Calculated properties

Within r²SCAN ΔSCF on r²SCAN+rVV10 geometries, a surface In atom (bonded to 3 P, and to N of the adsorbate; 0.3 Å below the adsorbate-free surface's top heavy atom) beside intact adsorbed SiMe3(NMe2) on clean (110)-oriented InP surface (θ = 0.68 nm⁻²) (remark: its lab check passed, but had no case like this; its calibration, in a metal, may not carry over) is found to have an In 3d5/2 binding energy (referenced to the vacuum level of the adsorbate-free surface, calibrated to one measured line) of 449.28 eV.
Within PBEsol ΔSCF on r²SCAN+rVV10 geometries, an In atom (in C5H8InO3; bonded to 3 O, and to 3 O of the surface) of the adsorbed product of the step O-In(acac)2* + H2O → O-In(OH)(acac)* + Hacac (earlier: In(acac)3 binds at O-H and loses acac as Hacac) on amorphous InGaZnO₄ bearing 6.9 OH groups per square nanometer (θ = 0.86 nm⁻²) (remark: its lab check passed, but had no case like this; one small patch, and a learned potential made the glass; the surface is metastable, as it has a lower form; its calibration, in a metal, may not carry over; the product may have lower forms) is found to have an In 3d5/2 binding energy (referenced to the vacuum level of the adsorbate-free surface, calibrated to one measured line) of 449.06 eV.
A surface In atom (bonded to 5 O, and to Br of the adsorbate; 1.6 Å below the adsorbate-free surface's top heavy atom) beside reacted HBr (split into Br (on In) and H (on O)) on hydroxylated bixbyite In2O3(111), with 3.4 bridging OH per nm² (coverage 0.56 per nm²) was studied in PBEsol ΔSCF on r²SCAN+rVV10 geometries (remark: its lab check passed, but had no case like this; its calibration, in a metal, may not carry over; other products may be lower), where its In 3d5/2 binding energy (referenced to the vacuum level of the adsorbate-free surface, calibrated to one measured line) equals 448.77 eV.
Within HSE06 ΔSCF on r²SCAN+rVV10 geometries, an In atom (in C2H6In; bonded to 2 C, and to Ge of the surface) of the adsorbed product of the step Ge-H* + InMe3 → Ge-InMe2* + CH4 on Ge(100)-(2×1) with two H atoms per dimer, one at each end (θ = 0.78 nm⁻²) (remark: its lab check passed, but had no case like this; its calibration, in a metal, may not carry over; the product may have lower forms) is found to have an In 3d5/2 binding energy (referenced to the vacuum level of the adsorbate-free surface, calibrated to one measured line) of 449.21 eV.
An In atom (bonded to 3 N, and to O of the surface) of intact adsorbed In(NMe2)3 on hydroxylated α-Al₂O₃(0001) surface with 15.3 bridging OH groups per nm² (θ = 0.73 nm⁻²) was studied in HSE06 ΔSCF on r²SCAN+rVV10 geometries (remark: its lab check passed, but had no case like this; its calibration, in a metal, may not carry over), where its In 3d5/2 binding energy (referenced to the vacuum level of the adsorbate-free surface, calibrated to one measured line) equals 449.16 eV.